Simulation summary

A neutral C vacancy (site 2 of 3) in Si2CGe in Cm (36-atom cell, from the pure elements) was studied in GGA-PBEsol (remark: doubtful), where its formation energy equals 0.17 eV. Within r²SCAN, a neutral O interstitial in α-Ti in P63/mmc (36-atom cell, from the pure elements) is found to have a formation energy of -6.15 eV. A neutral boron self-interstitial (B(i)) in B5P3As2 in R3m, rhombohedral (relative to the pure elements, supercell of 40 atoms) was studied in rev-vdW-DF2, where its formation energy equals 4.89 eV. A neutral hydrogen interstitial defect (H(i)) in ZrNCl in R-3m, rhombohedral (relative to the pure elements, supercell of 24 atoms) was studied in PBE+D3(BJ), where its formation energy equals 1.35 eV. A neutral Cu-on-Cr antisite in CuCr2S4 in I41/amd (28-atom cell, from the pure elements) was studied in vdW-DF-C09 (remark: doubtful: it includes the strain energy of another functional's geometry), where its formation energy equals 2.18 eV. A neutral vacancy on the barium sublattice (V(Ba)) in BaPd2As2 in P2/m, monoclinic (relative to the pure elements, supercell of 30 atoms) was studied in optB88-vdW (remark: doubtful: it includes the strain energy of another functional's geometry), where its formation energy equals 3.90 eV. Within WC, a neutral vacancy on the niobium sublattice (V(Nb)) in Nb2HfO6 in P42/mnm, tetragonal (relative to the pure elements, supercell of 36 atoms) (remark: doubtful: it includes the strain energy of another functional's geometry) is found to have a formation energy of 2.20 eV. A neutral Li interstitial in YSc5N6 in C2/m (24-atom cell, from the pure elements) was studied in GGA-PBE, where its formation energy equals 2.59 eV. A neutral zirconium self-interstitial (Zr(i)) in ZrCuSi2 in P4/nmm, tetragonal (relative to the pure elements, supercell of 32 atoms) was studied in PET-OMAD-S (machine-learned potential), where its formation energy equals 2.46 eV. Within r²SCAN, a neutral O vacancy (next to 1 Nb and 2 V) in NbVO4 in I41md (36-atom cell, from the pure elements) (remark: doubtful: it includes the strain energy of another functional's geometry) is found to have a formation energy of 6.08 eV. A neutral tellurium antisite on the selenium site (Te(Se)) (site 1 of 2) in W2SSe2Te in P3m1, trigonal (relative to the pure elements, supercell of 24 atoms) was studied in MACE-MPA-0+D3(BJ) (machine-learned potential), where its formation energy equals 0.73 eV. Within GGA-PBEsol, a neutral aluminum antisite on the gallium site (Al(Ga)) in Ga2AlAs3 in Imm2, orthorhombic (relative to the pure elements, supercell of 30 atoms) is found to have a formation energy of -0.24 eV. A neutral Te-on-Sb antisite (site 2 of 2) in a sheet of GeSb2Te4 (28-atom cell, from the pure elements) was studied in GGA-PBE, where its formation energy equals 0.86 eV. A neutral Pd vacancy in PdCu3 in P4/mmm (under -2% of biaxial strain in the (001) plane, 32-atom cell, Pd-rich) was studied in r2SCAN+rVV10 (remark: doubtful: it includes the strain energy of another functional's geometry), where its formation energy equals 1.76 eV. Within MACE-MPA-0 (machine-learned potential), a neutral vacancy on the sulfur sublattice (V(S)) in WSSe in P-3m1, trigonal ((0001) biaxial strain ε = +1.5% (indexed on the ordered crystal's axes), 24 atoms per cell, elemental reference states) (remark: doubtful: it includes the strain energy of another functional's geometry) is found to have a formation energy of 3.12 eV. A neutral fluorine interstitial defect (F(i)) in Mo3ReS7Te in P3m1, trigonal (relative to the pure elements, supercell of 36 atoms) was studied in r2SCAN+D3(BJ), where its formation energy equals -2.20 eV. A neutral hydrogen interstitial defect (H(i)) in MoAl12 in Im-3, cubic (26-atom host supercell, Mo-rich regime) was studied in GGA-PBE (remark: doubtful: it includes the strain energy of another functional's geometry), where its formation energy equals 0.52 eV. A neutral fluorine interstitial defect (F(i)) in Mg2TiGeO6 in R3, rhombohedral (relative to the pure elements, supercell of 40 atoms) was studied in GGA-PBE, where its formation energy equals 1.60 eV. Within GGA-PBE, a neutral vacancy on the germanium sublattice (V(Ge)) in HfGeO4 in Cmmm, orthorhombic (relative to the pure elements, supercell of 24 atoms) is found to have a formation energy of 10.20 eV. A neutral vacancy on the gallium sublattice (V(Ga)) in Nb3Ga2 in P4/mbm, tetragonal (30-atom host supercell, Ga-rich regime) was studied in DFT-LDA (remark: doubtful: it includes the strain energy of another functional's geometry), where its formation energy equals 3.87 eV. Within GGA-PBEsol, a neutral vacancy on the oxygen sublattice (v(O)) (site 6 of 6) in LuAgV4O12 in P-1, triclinic (relative to the pure elements, supercell of 36 atoms) is found to have a formation energy of 4.17 eV. Within SevenNet-0 (machine-learned potential), a neutral lithium interstitial defect (Li(i)) in BaO2 in Immm, orthorhombic (-1.6% biaxial (100) strain, 24-atom supercell, O-rich conditions) is found to have a formation energy of -0.53 eV. A neutral vacancy on the sulfur sublattice (V(S)) in antifluorite Li2S (48-atom host supercell, S-rich regime) was studied in GGA-PBEsol, where its formation energy equals 4.70 eV. A neutral vacancy on the bismuth sublattice (V(Bi)) in BiF5 in I4/m, tetragonal (24-atom host supercell, Bi-rich regime) was studied in PET-OMat-S (machine-learned potential) (remark: doubtful: it includes the strain energy of another functional's geometry), where its formation energy equals 11.28 eV. A neutral Na-on-Cd antisite in NaScHgCd in P4mm (32-atom cell, from the pure elements) was studied in GGA-PBEsol, where its formation energy equals 0.64 eV. Within GGA-PBEsol, a neutral vacancy on the silicon sublattice (V(Si)) (next to 1 Si and 3 Sn) in ordered Si0.5Ge0.375Sn0.125 in P3m1, trigonal (relative to the pure elements, supercell of 32 atoms) is found to have a formation energy of 1.09 eV. Within SevenNet-l3i5 (machine-learned potential), a neutral vacancy on the oxygen sublattice (V(O)) in CaSc2CO2 in I4/mmm, tetragonal (relative to the pure elements, supercell of 30 atoms) is found to have a formation energy of 6.70 eV. A neutral vacancy on the zinc sublattice (V(Zn)) (next to 3 S and 1 Se) in Zn3SSe2 in P63mc, hexagonal (relative to the pure elements, supercell of 36 atoms) was studied in GGA-PBE, where its formation energy equals 3.60 eV. A neutral In vacancy (next to 3 As and 1 Sb) in In2Al3As4Sb in R3m (30-atom cell, from the pure elements) was studied in GGA-PBE (remark: doubtful: it includes the strain energy of another functional's geometry), where its formation energy equals 2.38 eV. A neutral Bi-on-Ge antisite in a sheet of GeBi2Te4 (under +3% of biaxial strain in its plane, 28-atom cell, from the pure elements) was studied in MACE-MPA-0 (machine-learned potential), where its formation energy equals -0.45 eV. Within AM05, a neutral antimony self-interstitial (Sb(i)) in marcasite-type NiSb2 (24-atom host supercell, Ni-rich regime) (remark: doubtful: it includes the strain energy of another functional's geometry) is found to have a formation energy of 2.22 eV. Within MACE-MPA-0 (machine-learned potential), a neutral N vacancy in wurtzite AlN in P63mc (under +1% of biaxial strain in the (0001) plane, 36-atom cell, Al-rich) is found to have a formation energy of 2.46 eV.